Computed values

At the B2GP-PLYP-D3(BJ)//ωB97X-D3(BJ) level, the gas-phase dissociation B(allyl)Me2 → B(allyl)Me + CH3 (remark: not checked against measurements) shows a BDE at 0 K of 3.67 eV.
At the CCSD(T)//ωB97X-D3(BJ) level, the gas-phase dissociation EtCOOH → C2H5 + HOCO (parent molecule: propionic acid) (remark: not checked against measurements) shows a BDE at 0 K of 4.02 eV.
According to PBE0-D3(BJ)//ωB97X-D3(BJ), the gas-phase dissociation Ni(CO)2(thf) → Ni(CO)2 + THF (thf: tetrahydrofuran) (remark: not checked against measurements) has a BDE at 0 K of 0.73 eV.
According to PBE0-D3(BJ)//ωB97X-D3(BJ), the separation of gas-phase Pd(CO) into neutral Pd and CO fragments (remark: not checked against measurements) has a BDE at 0 K of 1.97 eV.
At the B2GP-PLYP-D3(BJ)//ωB97X-D3(BJ) level, the gas-phase dissociation BMe2(OH) → BMe2 + OH (remark: not checked against measurements) shows a BDE at 0 K of 6.33 eV.
At the B2GP-PLYP-D3(BJ)//ωB97X-D3(BJ) level, the gas-phase dissociation Mo(PhEt)(CO)3 → Mo(PhEt)(CO)2 + CO (PhEt: ethylbenzene) (remark: not checked against measurements) shows a BDE at 0 K of 2.37 eV.
At the ωB97M-V//ωB97X-D3(BJ) level, the gas-phase dissociation AlMe2I → AlMeI + CH3 (remark: not checked against measurements) shows a BDE at 0 K of 3.57 eV.
According to PBE0-D3(BJ)//ωB97X-D3(BJ), bond scission in a free SiH2(OH) molecule to form SiH2 and OH (remark: not checked against measurements) has a BDE at 0 K of 4.31 eV.
According to ωB97M-V//ωB97X-D3(BJ), the gas-phase dissociation Ta(NtBu)H → Ta(NtBu) + H (remark: not checked against measurements; a ground state's spin is unsure; spin-contaminated; lacks the spin-orbit correction) has a BDE at 0 K of 2.67 eV.
According to B2GP-PLYP-D3(BJ)//ωB97X-D3(BJ), the gas-phase dissociation Zn(NHMe) → Zn + NHMe (remark: not checked against measurements) has a BDE at 0 K of 0.68 eV.
According to CCSD(T)//ωB97X-D3(BJ), cleavage of the MoF4Cl–F bond in gas-phase MoF5Cl (remark: not checked against measurements; some of this molecule's thresholds have a large triples correction) has a BDE at 0 K of 3.39 eV.
At the B2GP-PLYP-D3(BJ)//ωB97X-D3(BJ) level, the gas-phase dissociation AlPhCl → AlPh + Cl (remark: not checked against measurements) shows a BDE at 0 K of 3.60 eV.
At the PBE0-D3(BJ)//ωB97X-D3(BJ) level, the gas-phase dissociation CuCp(NMe3) → CuCp + NMe3 (remark: not checked against measurements) shows a BDE at 0 K of 1.54 eV.
At the PBE0-D3(BJ)//ωB97X-D3(BJ) level, the separation of gas-phase Ru(C6H6) into neutral Ru and C6H6 fragments (remark: not checked against measurements; an atom's spin-orbit lowering may be too small) shows a BDE at 0 K of 1.77 eV.
At the B2GP-PLYP-D3(BJ)//ωB97X-D3(BJ) level, cleavage of the SiFClI–Br bond in gas-phase SiFClBrI (remark: not checked against measurements) shows a BDE at 0 K of 3.86 eV.
According to ωB97M-V//ωB97X-D3(BJ), bond scission in a free AlF(NH2)2 molecule to form AlF(NH2) and NH2 (remark: not checked against measurements) has a BDE at 0 K of 4.69 eV.
At the ωB97M-V//ωB97X-D3(BJ) level, the gas-phase dissociation CdMe2 → CdMe + CH3 (remark: not checked against measurements) shows a BDE at 0 K of 2.75 eV.
At the B2GP-PLYP-D3(BJ)//ωB97X-D3(BJ) level, the gas-phase dissociation BCl3(NMe3) → BCl2(NMe3) + Cl (remark: not checked against measurements) shows a BDE at 0 K of 4.90 eV.
According to ωB97M-V//ωB97X-D3(BJ), the gas-phase dissociation SnCl(NMe2)2 → Sn(NMe2)2 + Cl (remark: not checked against measurements) has a BDE at 0 K of 2.27 eV.
According to PBE0-D3(BJ)//ωB97X-D3(BJ), the gas-phase dissociation InMe(NiPr2) → InMe + NiPr2 (remark: not checked against measurements) has a BDE at 0 K of 1.00 eV.
At the PBE0-D3(BJ)//ωB97X-D3(BJ) level, cleavage of the GaBrI–Br bond in gas-phase GaBr2I (remark: not checked against measurements) shows a BDE at 0 K of 3.41 eV.
At the B2GP-PLYP-D3(BJ)//ωB97X-D3(BJ) level, cleavage of the AlCl–Cl bond in gas-phase AlCl2 (remark: not checked against measurements) shows a BDE at 0 K of 2.99 eV.
According to B2GP-PLYP-D3(BJ)//ωB97X-D3(BJ), cleavage of the TaH4–H bond in gas-phase TaH5 (remark: not checked against measurements) has a BDE at 0 K of 2.61 eV.
At the PBE0-D3(BJ)//ωB97X-D3(BJ) level, bond scission in a free Mn(OH)(CO)3 molecule to form Mn(OH)(CO)2 and CO (remark: not checked against measurements; a ground state's spin is unsure) shows a BDE at 0 K of 1.13 eV.
At the PBE0-D3(BJ)//ωB97X-D3(BJ) level, the gas-phase dissociation GeMe2(OH)2 → GeMe(OH)2 + CH3 (remark: not checked against measurements) shows a BDE at 0 K of 3.32 eV.
According to ωB97M-V//ωB97X-D3(BJ), the gas-phase dissociation GeH2(NCMe) → GeH(NCMe) + H (NCMe: acetonitrile) (remark: not checked against measurements) has a BDE at 0 K of 2.93 eV.
According to r2SCAN-D4//ωB97X-D3(BJ), the gas-phase dissociation CMe → C + CH3 (remark: not checked against measurements) has a BDE at 0 K of 3.64 eV.
At the CCSD(T)//ωB97X-D3(BJ) level, cleavage of the MoHF3–H bond in gas-phase MoH2F3 (remark: not checked against measurements) shows a BDE at 0 K of 1.77 eV.
At the CCSD(T)//ωB97X-D3(BJ) level, the gas-phase dissociation InF(OH)2 → InF(OH) + OH (remark: not checked against measurements) shows a BDE at 0 K of 3.56 eV.
At the CCSD(T)//ωB97X-D3(BJ) level, the gas-phase dissociation Mo(allyl)(CO) → Mo(allyl) + CO (remark: not checked against measurements; some of this molecule's thresholds have a large triples correction; a ground state's spin is unsure) shows a BDE at 0 K of 1.61 eV.
At the PBE0-D3(BJ)//ωB97X-D3(BJ) level, cleavage of the MoF3–Cl bond in gas-phase MoF3Cl (remark: not checked against measurements) shows a BDE at 0 K of 3.32 eV.
At the PBE0-D3(BJ)//ωB97X-D3(BJ) level, the gas-phase dissociation ZrCp2Me2 → ZrCp2Me + CH3 (remark: not checked against measurements) shows a BDE at 0 K of 2.52 eV.